First-principles data

formula & space group & method & result \\
\hline
V3Ni4P4 & Pm & DFT-r2SCAN & ρλ along the worst axis 72.0 ×10⁻¹⁶ Ω m²; spin polarization P of the electric current 21 % \\
La$_{6}$YAl & P4/mmm, No. 123 & DFT-r2SCAN & ρλ along the worst axis 16.7 ×10⁻¹⁶ Ω m² \\
HfZrPd$_{4}$Ga$_{2}$ & P$\bar{6}$m2, No. 187 & DFT-r2SCAN & ρλ along the worst axis 18.1 ×10⁻¹⁶ Ω m² \\
UWC$_{2}$ & Pnma, No. 62 & DFT-r2SCAN & ρλ along the worst axis 53.6 ×10⁻¹⁶ Ω m² \\
La4NiIr2 & C2/m & DFT-r2SCAN & ρλ along the worst axis 21.4 ×10⁻¹⁶ Ω m² \\
alpha-platinum dibismuthide & - & r2SCAN+rVV10 & ρλ along the worst axis 43.5 ×10⁻¹⁶ Ω m² \\
VRhH & P4/mmm, No. 123 & DFT-r2SCAN & ρλ along the worst axis 9.61 ×10⁻¹⁶ Ω m² \\
Ba$_{2}$Sr$_{3}$Ca$_{7}$ & P2/m, No. 10 & DFT-r2SCAN & ρλ along the worst axis 87.7 ×10⁻¹⁶ Ω m²; spin polarization P of the electric current 3 % \\
La$_{2}$CoCu$_{3}$ & Pmm2, No. 25 & DFT-r2SCAN & ρλ along the worst axis 27.4 ×10⁻¹⁶ Ω m² \\
La$_{2}$NiRh$_{3}$Ge$_{4}$ & P$\bar{4}$m2, No. 115 & DFT-r2SCAN & ρλ along the worst axis 50.0 ×10⁻¹⁶ Ω m² \\
La$_{2}$AuGa$_{3}$ & Fmmm, No. 69 & DFT-r2SCAN & ρλ along the worst axis 32.8 ×10⁻¹⁶ Ω m² \\
Y$_{11}$Cu$_{4}$Al$_{9}$ & Cmmm, No. 65 & DFT-r2SCAN & ρλ along the worst axis 51.1 ×10⁻¹⁶ Ω m² \\
Ni$_{6}$ZnAl & P4/mmm, No. 123 & DFT-r2SCAN & ρλ along the worst axis 10.4 ×10⁻¹⁶ Ω m²; spin polarization P of the electric current 4 % \\
MgFePd$_{2}$ & P4/mmm, No. 123 & DFT-r2SCAN & ρλ along the worst axis 15.0 ×10⁻¹⁶ Ω m² \\
Zr2Ta3Ir & P63/mmc & DFT-r2SCAN & ρλ along the worst axis 19.4 ×10⁻¹⁶ Ω m² \\
Ti2Ni3Si4 & Cmce & DFT-r2SCAN & ρλ along the worst axis 34.8 ×10⁻¹⁶ Ω m² \\
Ti$_{2}$V$_{3}$Co & R$\bar{3}$m, No. 166 & DFT-r2SCAN & ρλ along the worst axis 23.7 ×10⁻¹⁶ Ω m² \\
BaPdZnSn$_{2}$ & P4/nmm, No. 129 & DFT-r2SCAN & ρλ along the worst axis 36.7 ×10⁻¹⁶ Ω m² \\
Ni$_{2}$Ir & P$\bar{3}$m1, No. 164 & DFT-r2SCAN & ρλ along the worst axis 7.76 ×10⁻¹⁶ Ω m²; spin polarization P of the electric current 21 % \\
Nb$_{4}$Rh$_{5}$Ga & Pmmm, No. 47 & DFT-r2SCAN & ρλ along the worst axis 18.7 ×10⁻¹⁶ Ω m² \\
Y$_{2}$Co$_{2}$Ge$_{2}$C & C2/m, No. 12 & DFT-r2SCAN & ρλ along the worst axis 39.0 ×10⁻¹⁶ Ω m² \\
Y$_{3}$MgAl & Cmcm, No. 63 & DFT-r2SCAN & ρλ along the worst axis 55.9 ×10⁻¹⁶ Ω m² \\
Cu3TeS4 & Pmn21 & DFT-r2SCAN & ρλ along the worst axis 38.3 ×10⁻¹⁶ Ω m² \\
YMg3Ag & P21/m & DFT-r2SCAN & ρλ along the worst axis 26.6 ×10⁻¹⁶ Ω m² \\